Calculated properties

1. C14H8Cl2 [P-1]: r2SCAN+rVV10 elastic stiffness constant C<sub>11</sub> 17.3 GPa, elastic stiffness constant C<sub>12</sub> 7.4 GPa, elastic stiffness constant C<sub>13</sub> 8.8 GPa, elastic stiffness constant C<sub>22</sub> 26.8 GPa, elastic stiffness constant C<sub>23</sub> 6.8 GPa, elastic stiffness constant C<sub>33</sub> 29.2 GPa
2. Li3FeN2 [Ibam]: r2SCAN elastic stiffness constant C<sub>44</sub> 53.1 GPa, elastic stiffness constant C<sub>55</sub> 54.2 GPa, elastic stiffness constant C<sub>66</sub> 53.4 GPa
3. monoclinic Co<sub>2</sub>S<sub>3</sub>V [P2<sub>1</sub>/m, no. 11]: r2SCAN+rVV10 elastic stiffness constant C<sub>11</sub> 45.1 GPa, elastic stiffness constant C<sub>12</sub> 14.1 GPa, elastic stiffness constant C<sub>13</sub> 32.1 GPa, elastic stiffness constant C<sub>22</sub> 144 GPa, elastic stiffness constant C<sub>23</sub> 18.1 GPa, elastic stiffness constant C<sub>33</sub> 107 GPa
4. orthorhombic Mg<sub>5</sub>Sc<sub>6</sub>Zn [Cmmm, no. 65]: r2SCAN elastic stiffness constant C<sub>11</sub> 118 GPa, elastic stiffness constant C<sub>12</sub> 0.8 GPa, elastic stiffness constant C<sub>13</sub> 47.7 GPa, elastic stiffness constant C<sub>22</sub> 115 GPa, elastic stiffness constant C<sub>23</sub> 48.7 GPa, elastic stiffness constant C<sub>33</sub> 66.2 GPa
5. PdPt2Zn3 [P4/mmm]: r2SCAN elastic stiffness constant C<sub>11</sub> 302 GPa, elastic stiffness constant C<sub>12</sub> 107 GPa, elastic stiffness constant C<sub>13</sub> 158 GPa, elastic stiffness constant C<sub>33</sub> 220 GPa, elastic stiffness constant C<sub>44</sub> 87.5 GPa, elastic stiffness constant C<sub>66</sub> 62.4 GPa
6. monoclinic AlCs<sub>6</sub>Sb<sub>3</sub> [P2<sub>1</sub>/m, no. 11]: r2SCAN+rVV10 elastic stiffness constant C<sub>44</sub> 9.1 GPa, elastic stiffness constant C<sub>55</sub> 11.6 GPa, elastic stiffness constant C<sub>66</sub> 7.2 GPa, elastic stiffness constant C<sub>15</sub> -2.1 GPa, elastic stiffness constant C<sub>25</sub> 0.9 GPa, elastic stiffness constant C<sub>35</sub> 0.2 GPa
7. MgGa2Al [Pnma]: r2SCAN elastic stiffness constant C<sub>11</sub> 84.7 GPa, elastic stiffness constant C<sub>12</sub> 45.0 GPa, elastic stiffness constant C<sub>13</sub> 55.7 GPa, elastic stiffness constant C<sub>22</sub> 121 GPa, elastic stiffness constant C<sub>23</sub> 27.2 GPa, elastic stiffness constant C<sub>33</sub> 132 GPa
8. triclinic C<sub>10</sub>H<sub>14</sub>Cd<sub>2</sub>Cl<sub>4</sub>CuN<sub>4</sub>O<sub>8</sub> [P-1, no. 2]: r2SCAN+rVV10 elastic stiffness constant C<sub>24</sub> 9.9 GPa, elastic stiffness constant C<sub>25</sub> 3.8 GPa, elastic stiffness constant C<sub>26</sub> 0.4 GPa, elastic stiffness constant C<sub>34</sub> 4.4 GPa, elastic stiffness constant C<sub>35</sub> 8.7 GPa, elastic stiffness constant C<sub>36</sub> 3.0 GPa